We ran DFT-PBEsol on substitutional Si on the Al site (next to 6 Al, 2 Nb and 4 Ti) in Ti4NbAl5 in Cm, no. 8 (1 in 15) and found that its DOS near E_F (about ±0.4 eV) is 0.767 states/eV per atom. When TaNbAsP in P1, no. 1 is calculated with optB88-vdW, the DOS near E_F (about ±0.4 eV) is 0.242 states/eV per atom. When the neutral Ir vacancy in TiMo5Ir2 in P-4m2, no. 115 (32-atom cell) is calculated with DFT-r2SCAN, the DOS near E_F (about ±0.4 eV) is 0.933 states/eV per atom. When substitutional Fe on the Ru site (next to 7 Al and 1 Mo) in MoRu6Al5 in Immm, no. 71 (1 in 12) is calculated with DFT-HSE06, the DOS near E_F (about ±0.4 eV) is 0.286 states/eV per atom. We ran MVS on ordered Sr0.75Ca0.25Al2 in Cm, no. 8 and found that its DOS near E_F (about ±0.4 eV) is 0.424 states/eV per atom. We ran rVV10 on yttrium dicarbide (YC2) in C2/m, no. 12 and found that its DOS near E_F (about ±0.4 eV) is 0.135 states/eV per atom. When Ni8ZnSi2 in Immm, no. 71 is calculated with DFT-HSE06, the DOS near E_F (about ±0.4 eV) is 0.387 states/eV per atom. When a neutral Al antisite on the Ni site (site 2 of 4) in Ni9Al2Ge in P4/mmm, no. 123 (48-atom cell) is calculated with DFT-r2SCAN, the DOS near E_F (about ±0.4 eV) is 0.596 states/eV per atom, the DOS spin polarization near E_F is -33.65 %, the M_tot per cell is 5.885 μ_B and the max. atomic spin moment m_s is 0.281 μ_B.